Computed values

amorphous In-Ga-Zn-O (In:Ga:Zn = 2:1:3), Zn atom (with a share of the trapped electrons; neighbours O at 2.01, 2.01 and 2.12 Å; nearest metal Zn at 2.42 Å; 4.44 Å from the defect) at interstitial H (charge -1; as a hydroxyl; nearest metals Zn at 2.5 Å, Ga at 2.7 Å, Zn at 2.7 Å, In at 2.9 Å and In at 2.9 Å) | LAK on r2SCAN geometries (remark: such values missed their lab check; a learned potential made the glass; it may ionize in a larger cell; metals trap two of the electrons, and in HSE06 such forms are almost never as stable as charge +1; includes a lasting rearrangement of the glass) | ⁶⁷Zn quadrupole coupling C_Q (eQV_zz/h) 26.5 MHz | asymmetry parameter of the nuclear quadrupole interaction 0.46
beta-gallium oxide, P substitutional on O (P(O)), O site with 3 Ga ligands, mean bond length 1.91 Å, net spin moment 0 μB when the charge is +1 and 1 μB when it is 0, metastable geometry at charge +1 | DD-r2SCAN (remark: a lower electronic state was found; one charge is never the lowest (negative U); such values missed their lab check) | vertical photoionisation energy for electron release from charge state 0 4.26 eV
cubic strontium titanate [Pm-3m, No. 221], Pt substitutional on Sr (Pt(Sr)) | HSE06 (remark: this charge state isn't settled) | nearest-neighbour Pt–O distance, charge state 0 2.02 angstrom | off-centre displacement of the Pt atom at charge 0 1.58 angstrom
the reaction N(CH3)3* → CH3N(CH2)CH3* + H* on Al/Cu-terminated η2-CuAl(001) (axes b < c < a) | RPBE//rev-vdW-DF2 (remark: not checked against measurements) | ΔrE for separately adsorbed species 0.10 eV
amorphous In-Ga-Zn-O (In:Ga:Zn = 5:1:3), O atom (bonded to 2 In and 1 Ga; 3.93 Å from the defect) at interstitial H (charge -1; as H on metal; nearest metals In at 1.8 Å, In at 2.0 Å, Zn at 2.5 Å, Zn at 2.7 Å and In at 2.9 Å) | HSE06 on r2SCAN geometries (remark: such values missed their lab check; a learned potential made the glass; usually not the lowest form at this charge) | ¹⁷O C_Q 4.15 MHz
amorphous In-Ga-Zn-O (In:Ga:Zn = 2:3:1), O atom (bonded to 1 Ga and 2 Zn; to 1 Ga and 3 Zn without the defect; 3.34 Å from the defect) at an O vacancy (charge +2; the missing O was bonded to 1 In and 2 Ga; nearest metals Ga at 2.4 Å, In at 2.5 Å, Ga at 3.4 Å, In at 3.4 Å and Ga at 3.4 Å) | r²SCAN (remark: such values missed their lab check; a learned potential made the glass; includes a lasting rearrangement of the glass) | ¹⁷O C_Q 5.14 MHz | asymmetry parameter of the nuclear quadrupole interaction 0.34
bare Mo(110) surface, band of the up-and-down vibration of H bonded to three Mo (mixed with the in-plane vibration of H bonded to three Mo; the lower in wavenumber of 2 such; one mode per cell) at the reacting site before the step SiH2* → SiH* + H* (earlier: SiH4 dissociates at its bond to H, then the fragment gives H to the face), 1.1 nm² supercell | rev-vdW-DF2 (remark: such values missed their lab check in r2SCAN+rVV10) | ν̃_harm 1112 cm⁻¹
V_O defect in the interface region of a-Y2O3 on a-SiO2, 0.7 Å into the amorphous Y2O3 from interface 1, total charge 0, reaction: the O vacancy + H2 → 2 H on its cations | r2SCAN + harmonic transition-state theory (remark: one path at one site in one model; the H2 is bound to the site; only H's modes are counted; no tunnelling; not checked against measurements) | KIE (kH/kD) of the reverse reaction at 125 °C 1.6 | KIE (kH/kD) of the reverse reaction at 400 °C 1.5
Ni45Al30C25 with an amorphous structure, from a melt-quench simulation | r2SCAN on PBEsol geometries (remark: some light atoms bonded to each other; not fully relaxed; a learned potential made the glass) | approximate Ni contribution to the projected density of states at the Fermi level 84 % | approximate Al contribution to the projected density of states at the Fermi level 6 % | approximate C contribution to the projected density of states at the Fermi level 10 %
bare Ru(0001) surface, band of the skeletal bend at Ru bonded to C and 9 Ru (mixed with the skeletal bend at CH bonded to two C, Pt and Ru; skeletal bend at C bonded to three C and Pt; one mode per cell) at the reacting site after the step Pt(MeCp)Me3 → C9H15Pt* + H* (Pt(MeCp)Me3 dissociates at a C-H bond of the ring's methyl), 1.0 nm² supercell | r2SCAN+rVV10 (remark: such values missed their lab check in r2SCAN+rVV10; the product may have lower forms) | ν̃_harm 624 cm⁻¹ | harmonic wavenumber ν̃ of the deuterated analogue (D instead of H) 594 cm⁻¹
monoclinic hafnium oxide, H-O pair (H(i)–O(i)), total spin moment of 1 μB in the +2 charge state and 0 μB in the +1 charge state, with a metastable structure in the +2 charge state | HISS (remark: the pair isn't bound at some charges; the carrier changes its orbital on the way; one charge is only metastable; the host also self-traps holes; from an extrapolated curve; such barriers missed their lab check, and real ones can be far lower) | Marcus barrier for hole capture in charge state +1 0.10 eV
boundary diffusion of the substitutional-Mg/Al-site-vacancy pair along the Σ3 (111) symmetric tilt boundary with [1-10] tilt axis in CsCl-type IrAl | r²SCAN (remark: not checked against measurements) | diffusion barrier along [1-10] 1.48 eV | diffusion barrier along [11-2] 1.48 eV | lowest-direction migration energy relative to bulk -1.40 eV | migration barrier in the easiest direction minus the bulk's, plus the segregation energy 0.31 eV
MgO [Fm-3m], Os on Mg's site, charge 0, atom: O with 5 Mg at 2.05 to 2.10 Å and 1 Os at 2.18 Å, 2.2 Å from the defect | r2SCAN ΔSCF (remark: such values missed their lab check) | O 1s core-electron binding energy shift (ΔCEBE) relative to the pristine lattice 0.17 eV | initial-state component of the oxygen 1s XPS chemical shift, referenced to the defect-free host 0.47 eV | final-state term of the O 1s CLS (referenced to the defect-free bulk) -0.30 eV
Al3Hf [I4/mmm, No. 139], free-standing 0.66 nm thick (001) film, tI8 D0₂₂ lattice, 3 layers thick, both surfaces Al-terminated, at 300 K, conduction along [010] | PBEsol on rescaled r2SCAN geometries (remark: not checked against measurements) | ballistic conductance normalised to width 5.01 G₀/nm | ballistic conductance per unit cross-sectional area 0.585 ×10¹⁵ S/m² | bulk-normalized ballistic conductance per area 1.12 | fraction of bulk conductivity at the same constant scattering time 0.907
tin [I41/amd, No. 141], tI4 white-tin structure, shear on (110) along [001], others relaxed | r²SCAN | frequency of the softest non-translational phonon mode in a small supercell under 7% shear strain (negative values denote imaginary modes) 0.79 THz
gas-phase dissociation RhCp(N2) → RhCp + N2 | CCSD(T)//ωB97X-D3(BJ) (remark: not checked against measurements; some of this molecule's thresholds have a large triples correction; a ground state's spin is unsure) | energy required to break the bond at T = 0 K 0.86 eV
Cl on O's site in amorphous InGaZnO4 (cooled at 3 K/ps), at an O site originally bonded to Zn at 2.02 Å, In at 2.07 Å, Zn at 2.10 Å, In at 2.12 Å | HISS (remark: a learned potential made the glass; not checked against measurements; one site in one model; includes a lasting rearrangement of the glass) | Fermi level, counted upwards from the conduction band minimum, at which the ion takes two electrons and parts into a neutral O vacancy and a distant ion (charge +1) 0.14 eV
one Zr atom on free-standing graphene with a divacancy rebuilt as three pentagons and three heptagons | RPBE on r2SCAN+rVV10 geometries (remark: the same calculation in r2SCAN+rVV10 missed its lab check; a lower state that displaces an atom of the sheet isn't counted) | −ΔE_ads at the most stable site, relative to the free atom 3.59 eV | energy of the most strongly bound site measured from the adatom state on the pristine sheet -2.20 eV
amorphous In-Ga-Zn-O (In:Ga:Zn = 10:1:1), In atom (bonded to 5 O at 2.12 to 2.25 Å), defect-free quenched configuration #5 | r²SCAN (remark: such values missed their lab check, which had only other elements; a learned potential made the glass) | ¹¹⁵In NMR quadrupolar coupling parameter C_Q -139 MHz | asymmetry parameter of the nuclear quadrupole interaction 0.61
gas-phase dissociative ionization e⁻ + AsMe2(SiMe3) → AsMe2 + SiMe3⁺ + 2 e⁻ | PBE0-D3(BJ)//ωB97X-D3(BJ) (remark: not checked against measurements) | thermochemical threshold at 0 K 9.01 eV
reaction NiCp(NO)* → Ni(cyclo[CCHCHCHCH])(NO)* + H* on Ni/Si-terminated NiSi(111) precovered with 4.3 I per nm², 1.16 nm² surface supercell | harmonic transition-state theory on r2SCAN+rVV10//rev-vdW-DF2 (remark: the same calculation in rev-vdW-DF2 missed its lab check on clean surfaces' barriers; the layer rearranges into a higher form than its reference, and a lower one may exist; the barrier may be too high, as the path starts above the reactants' lowest state; may be too fast, as any rise to the separated fragments isn't counted) | log10 of the forward rate constant in s⁻¹ at 200 °C -8.6 | log10 of the forward rate constant in s⁻¹ at 300 °C -4.9 | log10 of the forward rate constant in s⁻¹ at 400 °C -2.3
RuAl(110) with 1.0 F per nm² on the terrace, etch step *RuF3 + *F → RuF4(g) (the Ru is an adatom, and takes F from the terrace), surface unit cell of 1.00 nm² | r2SCAN+rVV10 (remark: its electronic state is in doubt; r2SCAN+rVV10's magnetism here may be an artefact; the open-shell product is less sure) | ZPE correction to the reaction energy with products fully separated -0.04 eV
C on Si's site near the interface of nitrided SiO2 on the polar faces of 4H-SiC, SiO2/C-face 4H-SiC(000-1) after nitridation, within the amorphous SiO2 layer 1.9 Å from interface 2, bonded neighbors of the site: 4 O | HSE06 (remark: one site in one model; this method missed its lab check) | E_opt(+2 → +1) above EV of 4H-SiC 0.95 eV | energy gained by relaxing the defect in charge state +1 from the geometry of charge state +2 0.72 eV | total mass-weighted displacement, +2/+1 1.4 amu^½ Å
hydroxyl-terminated bixbyite In2O3(111) with 3.4 bridging OH groups per square nanometer, C atom (in C8H24N4Ta; bonded to 3 H and N; one of 8 alike) of the adsorbed product of the step O-H* + Ta(NMe2)5 → O-Ta(NMe2)4* + HNMe2, coverage = 0.56/nm2 | r2SCAN on r2SCAN+rVV10 geometries (remark: the product may have lower forms) | Bader effective charge of carbon in the ground state 0.37 e | Q_Bader of C (final state, incl. core-hole charge) -0.75 e | ΔN_Bader of the adsorbate (core-hole state minus ground state, overestimates charge transfer) 0.14 | range (max − min) of C 1s shifts over like atoms in the initial-state approximation 0.87 eV